## hydrogenated a-Si containing 10 atomic percent hydrogen (represented by H12Si108), reaction Si-H + HCl → Si-Cl + H2 of one molecule with one Si-H bond, at one 1.5 Å bond picked as typical, with the attacked Si bonded to H at 1.50, Si at 2.38, Si at 2.39 and Si at 2.41 Å, and the leaving H to 1 Si, in the product
r2SCAN+rVV10 results
remark: a learned potential made the glass
interatomic distance from the attacked Si center to the Cl of the reacting molecule: 2.13 Å